DFT results

| formula | symmetry | functional | calculated excess of the smallest direct bandgap over the fundamental bandgap at the DD-RSH-CAM level [eV] |
|---|---|---|---|
| AgGaTeS | Cc, #9 | DD-RSH-CAM with spin-orbit coupling | 0.00 |
| Li2SnTeO6 | Pnn2 | DD-RSH-CAM with spin-orbit coupling | 0.00 |
| NaAgF4 | I4/mcm | DD-RSH-CAM with spin-orbit coupling | 0.11 |
| Ba₃La₄O₉ | Cc, #9 | DD-RSH-CAM with spin-orbit coupling | 0.00 |
| ZnAlPSe | Pmn2₁, #31 | DD-RSH-CAM with spin-orbit coupling | 0.00 |
| SrLaCuS₃ | Pnma, #62 | DD-RSH-CAM with spin-orbit coupling | 0.00 |
| Sc₃BO₆ | Cmc2₁, #36 | DD-RSH-CAM | 0.04 |
| Rb2HgSnSe4 | I-42m | DD-RSH-CAM with spin-orbit coupling | 0.00 |